Calculated properties

formula; case; method; remark; result
amorphous Ga-Zn-O with Ga:Zn = 1:1; O atom (bonded to 1 Ga and 3 Zn at 1.86 to 2.16 Å), defect-free, quenched sample 7; LAK on r2SCAN geometries; "such values missed their lab check; a learned potential made the glass"; quadrupole coupling C_Q of ¹⁷O -3.01 MHz
amorphous In-Ga-O with In:Ga = 1:5; O atom (bonded to 1 In and 2 Ga at 1.88 to 2.14 Å), defect-free, quenched sample 8; LAK on r2SCAN geometries; "such values missed their lab check; a learned potential made the glass"; quadrupole coupling C_Q of ¹⁷O 5.05 MHz
non-crystalline In–Ga–Zn oxide with [In]:[Ga]:[Zn] = 1:1:2; O atom (bonded to 2 In and 2 Zn at 1.97 to 2.29 Å), defect-free, quenched sample 8; LAK on r2SCAN geometries; "such values missed their lab check; a learned potential made the glass; the sign means little, as η is near 1"; quadrupole coupling C_Q of ¹⁷O 1.42 MHz
amorphous In-Ga-Zn oxide (In:Ga:Zn = 5:1:3); "O atom (neighbours Ga at 1.86 Å (which has 4 O), In at 2.11 Å (5 O), In at 2.29 Å (5 O), In at 2.53 Å (6 O); 2.48 Å from the defect) at interstitial H (charge -1; as H on metal; nearest metals Zn at 1.7 Å, In at 1.9 Å, Zn at 2.5 Å, Ga at 2.9 Å and In at 3.2 Å)"; HSE06 on r2SCAN geometries; "such values missed their lab check; a learned potential made the glass; usually not the lowest form at this charge"; "quadrupole coupling C_Q of ¹⁷O 4.22 MHz; field-gradient asymmetry η 0.73"
non-crystalline In–Ga–Zn oxide with [In]:[Ga]:[Zn] = 10:1:1; "O atom (bonded to 3 In; 2.26 Å from the defect) at an O vacancy holding two H (charge +2; as one H on metal and a hydroxyl; the missing O was bonded to 2 In and 1 Ga; nearest metals Ga at 1.8 Å, In at 2.0 Å, In at 2.3 Å, In at 3.2 Å and In at 3.5 Å)"; HSE06 on r2SCAN geometries; "such values missed their lab check; a learned potential made the glass"; quadrupole coupling C_Q of ¹⁷O 4.21 MHz
non-crystalline In–Ga–Zn oxide with [In]:[Ga]:[Zn] = 1:4:1; "O atom (bonded to 4 Ga; 3.45 Å from the defect) at interstitial H (charge -1; as a hydroxyl; nearest metals Ga at 2.4 Å, Ga at 2.6 Å, Zn at 2.7 Å, Ga at 2.8 Å and In at 3.0 Å)"; LAK on r2SCAN geometries; "such values missed their lab check; a learned potential made the glass; it may ionize in a larger cell; metals trap two of the electrons, and in HSE06 such forms are almost never as stable as charge +1"; quadrupole coupling C_Q of ¹⁷O 1.52 MHz
amorphous Ga2O3; O atom (bonded to 3 Ga at 1.87 to 2.02 Å), defect-free, quenched sample 6; LAK on r2SCAN geometries; "such values missed their lab check; a learned potential made the glass"; quadrupole coupling C_Q of ¹⁷O 4.06 MHz
amorphous In-Ga-Zn oxide (In:Ga:Zn = 4:1:1); O atom (bonded to 3 In at 2.04 to 2.18 Å), defect-free, quenched sample 6; LAK on r2SCAN geometries; "such values missed their lab check; a learned potential made the glass"; quadrupole coupling C_Q of ¹⁷O 5.33 MHz
amorphous In-Zn-O with In:Zn = 5:1; "O atom (neighbours Zn at 1.99 Å (which has 4 O), In at 2.11 Å (6 O), In at 2.12 Å (5 O); 3.23 Å from the defect) at an O vacancy (charge 0; the missing O was bonded to 3 In and 1 Zn; nearest metals In at 2.0 Å, In at 2.2 Å, In at 2.5 Å, Zn at 3.3 Å and In at 3.5 Å)"; HSE06 on r2SCAN geometries; "such values missed their lab check; a learned potential made the glass; it may ionize in a larger cell"; "quadrupole coupling C_Q of ¹⁷O 4.96 MHz; field-gradient asymmetry η 0.56"
amorphous Ga-Zn-O with Ga:Zn = 1:2; "O atom (bonded to 1 Ga and 2 Zn; 3.23 Å from the defect) at interstitial H (charge +1; as a hydroxyl; nearest metals Zn at 2.5 Å, Ga at 2.5 Å, Zn at 2.6 Å, Zn at 2.9 Å and Zn at 3.1 Å)"; r²SCAN; "such values missed their lab check; a learned potential made the glass"; "quadrupole coupling C_Q of ¹⁷O 3.37 MHz; field-gradient asymmetry η 0.32"
amorphous In-Zn-O with In:Zn = 2:1; "O atom (bonded to 1 In and 3 Zn; 3.41 Å from the defect) at interstitial H (charge -1; as H on metal; nearest metals Zn at 1.7 Å, In at 1.9 Å, In at 2.7 Å, In at 3.1 Å and In at 3.2 Å)"; HSE06 on r2SCAN geometries; "such values missed their lab check; a learned potential made the glass; usually not the lowest form at this charge"; quadrupole coupling C_Q of ¹⁷O 1.95 MHz
amorphous Ga-Zn-O with Ga:Zn = 5:1; "O atom (bonded to 3 Ga; 2.71 Å from the defect) at an O vacancy with one H 2.4 Å away (charge -1; as H on metal; the missing O was bonded to 2 Ga and 1 Zn; the metals nearest to the vacant site are Ga at 1.5 Å, Zn at 1.7 Å, Ga at 2.1 Å, Ga at 2.6 Å and Ga at 2.9 Å)"; HSE06 on r2SCAN geometries; "such values missed their lab check; a learned potential made the glass; metals trap two of the electrons"; quadrupole coupling C_Q of ¹⁷O 6.38 MHz